| Compound | Space group | Case | Method | Remark | Result |
|---|---|---|---|---|---|
| zincblende boron phosphide | F-43m, No. 216 | nitrogen in an interstitial position (N_i), q = -1, defect density 1×10²⁰ cm⁻³, without phonon-carrier scattering | r2SCAN + T-matrix and Boltzmann transport | this method missed its lab check on dopants that give free carriers; rough, as an atom is too loosely held to be harmonic | average defect scattering rate of 1.5 THz phonons from the force-constant difference alone 0.020 ns⁻¹; average defect scattering rate of 2 THz phonons from the force-constant difference alone 0.073 ns⁻¹; average defect scattering rate of 3 THz phonons from the force-constant difference alone 0.69 ns⁻¹; average defect scattering rate of 4 THz phonons from the force-constant difference alone 19 ns⁻¹; average defect scattering rate of 6 THz phonons from the force-constant difference alone 39 ns⁻¹; average defect scattering rate of 8 THz phonons from the force-constant difference alone 78 ns⁻¹ |
| aluminum nitride | - | substitutional chromium impurity at the aluminum site (Cr_Al), 1 × 10^20 defects per cm^3, each with charge -1 and 4 unpaired electrons, no phonon scattering by free carriers | PBEsol (partly with r2SCAN force constants) + T-matrix and Boltzmann transport | the same calculation in r2SCAN missed its lab check on dopants that give free carriers; the defect's scattering is probably a little low; leaves out scattering by the defect's spin or reorientation; sensitive to a small gap between the defect's levels | average defect scattering rate of 2 THz phonons from the force-constant difference alone 3.2 ns⁻¹; average defect scattering rate of 3 THz phonons from the force-constant difference alone 38 ns⁻¹; average defect scattering rate of 4 THz phonons from the force-constant difference alone 310 ns⁻¹; average defect scattering rate of 6 THz phonons from the force-constant difference alone 110 ns⁻¹; average defect scattering rate of 8 THz phonons from the force-constant difference alone 93 ns⁻¹; average defect scattering rate of 12 THz phonons from the force-constant difference alone 89 ns⁻¹ |